First-principles data

## Mo2SSeTe2 (P3m1, trigonal)
rVV10 results
elastic constant C44: 14.48 GPa
VRH Poisson's ratio: 0.239

## PbGe13Si2 (P3m1, trigonal)
PET-OMAD-S (machine-learned potential) results
elastic constant C44: 28.59 GPa
VRH Poisson's ratio: 0.266
speed of sound (longitudinal, polycrystalline): 4.448 km s⁻¹
S-wave velocity of the polycrystalline material: 2.513 km s⁻¹
Debye temperature from elastic wave velocities: 291.2 K

## PdAuSb2 (palladium gold antimonide) (P-3m1, trigonal)
MACE-MPA-0 (machine-learned potential) results
elastic constant C44: 20.65 GPa
VRH Poisson's ratio: 0.390
speed of sound (longitudinal, polycrystalline): 3.358 km s⁻¹
S-wave velocity of the polycrystalline material: 1.427 km s⁻¹
Debye temperature from elastic wave velocities: 169.4 K

## Ca-Ga compound Ca3Ga (P4/mmm, tetragonal)
PET-OMat-S (machine-learned potential) results
elastic constant C44: 17.95 GPa
VRH Poisson's ratio: 0.236
speed of sound (longitudinal, polycrystalline): 4.352 km s⁻¹
S-wave velocity of the polycrystalline material: 2.558 km s⁻¹
Debye temperature from elastic wave velocities: 262.2 K

## Sr-In compound Sr2In (P-62m, hexagonal)
HSE results
elastic constant C44: 17.72 GPa
VRH Poisson's ratio: 0.246
speed of sound (longitudinal, polycrystalline): 3.171 km s⁻¹
S-wave velocity of the polycrystalline material: 1.839 km s⁻¹
Debye temperature from elastic wave velocities: 176.5 K

## Ga2TeSe (P3m1, trigonal)
PET-OMat-S+D3(BJ) (machine-learned potential) results
elastic constant C44: 10.62 GPa
VRH Poisson's ratio: 0.241

## Mg-Zn-Ga-Al compound MgZnGaAl2 (I4mm, tetragonal)
PET-OMAD-S (machine-learned potential) results
elastic constant C44: 22.48 GPa
VRH Poisson's ratio: 0.330
speed of sound (longitudinal, polycrystalline): 4.934 km s⁻¹
S-wave velocity of the polycrystalline material: 2.484 km s⁻¹
Debye temperature from elastic wave velocities: 316.5 K

## MgFe6As4 (P-6m2)
PET-OMat-S (machine-learned potential) results
elastic constant C44: 78.67 GPa
VRH Poisson's ratio: 0.316
speed of sound (longitudinal, polycrystalline): 5.757 km s⁻¹
S-wave velocity of the polycrystalline material: 2.986 km s⁻¹
Debye temperature from elastic wave velocities: 422.1 K